DFT results

Compound  Symmetry  Case  Functional  Remark  Result
BaFeO₆I  P312, trigonal  -  PET-OMat-S+D3(BJ) (machine-learned potential)  not the ground state  K_0 86 GPa
Sn6GeSi5  Pm  Al substituting for Sn (site 3 of 6), 1 in 12  PET-OMat-S (machine-learned potential)  -  substitution energy E_sub 0.03 eV
monoclinic LaTaO₄  -  Y_La, 25% Y doping  PBE0  -  computed maximum bandgap in the neighbourhood of the Fermi energy 5.848 eV; computed HOMO-LUMO gap 5.848 eV
AuAgC₄N₄  P2/c, monoclinic  Hg_Ag, site fraction 1/4  DFT (PBEsol)  -  total spin magnetic moment of the cell 1 μB; highest spin moment of any atom 0.273 μB